{"compound": "lithium cobalt iridium silicide (LiCoIrSi)", "space_group": "P3m1, no. 156", "system": "SL with (m, n) = (3, 3)", "method": "r2SCAN+rVV10", "enthalpy of formation [eV per atom]": -0.5}
{"compound": "scandium cobalt boride (ScCoB2)", "space_group": "Amm2, no. 38", "method": "r2SCAN meta-GGA", "remark": "doubtful: it relaxed to a cell whose proportions differ from the given one's by over 8%", "enthalpy of formation [eV per atom]": -0.3}
{"compound": "scandium aluminum gallium nitride (Sc2AlGaN4)", "space_group": "Pm, no. 6", "system": "SL with (m, n) = (3, 3)", "method": "r2SCAN meta-GGA", "enthalpy of formation [eV per atom]": -1.5}
{"compound": "Os-Ga compound Os4Ga", "space_group": "I4/m, no. 87", "method": "DFT (PBEsol)", "enthalpy of formation [eV per atom]": 0.2}
{"compound": "Hf-Sn compound Hf2Sn", "space_group": "I4/mmm, no. 139", "method": "MACE-MPA-0 (machine-learned potential)", "enthalpy of formation [eV per atom]": -0.3}
{"compound": "Ti2ON", "space_group": "P4/mmm", "method": "SevenNet-0 (machine-learned potential)", "enthalpy of formation [eV per atom]": -2.1}
{"compound": "Rh6SbTa", "space_group": "P4/mmm, no. 123", "system": "SL with (m, n) = (1, 1)", "method": "r2SCAN meta-GGA", "enthalpy of formation [eV per atom]": -0.5}
{"compound": "Cu-Ru-Al compound CuRuAl2", "space_group": "P4/mmm, no. 123", "system": "SL with (m, n) = (3, 3)", "method": "r2SCAN meta-GGA", "enthalpy of formation [eV per atom]": -0.5}
{"compound": "Zn-Pt compound Zn2Pt3", "space_group": "R-3m, no. 166", "method": "MS1", "remark": "doubtful: it includes the strain energy of another functional's geometry", "enthalpy of formation [eV per atom]": -0.2}
{"compound": "Cd-Co-Cu compound Cd4CoCu3", "space_group": "P4/mmm, no. 123", "method": "r2SCAN meta-GGA", "remark": "doubtful", "enthalpy of formation [eV per atom]": 0.1}
{"compound": "magnesium lead phosphide (MgPbP2)", "space_group": "I-42d, no. 122", "method": "HSE06 hybrid DFT", "enthalpy of formation [eV per atom]": -0.2}
{"compound": "TaWAs2", "space_group": "P21/c", "system": "2 + 2 superlattice", "method": "rSCAN", "remark": "doubtful: it includes the strain energy of another functional's geometry", "enthalpy of formation [eV per atom]": -0.3}
{"compound": "Pd-Cu compound PdCu3", "space_group": "I4/mmm, no. 139", "method": "r2SCAN+SOC", "enthalpy of formation [eV per atom]": -0.1}
{"compound": "SrO2", "space_group": "C2/c", "method": "MACE-MPA-0 (machine-learned potential)", "enthalpy of formation [eV per atom]": -2.1, "observed": "SrO2 (tetragonal, I4/mmm): formation enthalpy = -633.5 kJ/mol (298 K)"}
{"compound": "Cu-Ag-Al compound Cu3Ag3Al2", "space_group": "Pmm2, no. 25", "system": "SL with (m, n) = (1, 1)", "method": "rev-vdW-DF2", "remark": "doubtful: it includes the strain energy of another functional's geometry", "enthalpy of formation [eV per atom]": -0.1}
{"compound": "Hf4Pd", "space_group": "I4/mmm", "method": "PET-OMat-S (machine-learned potential)", "enthalpy of formation [eV per atom]": -0.3}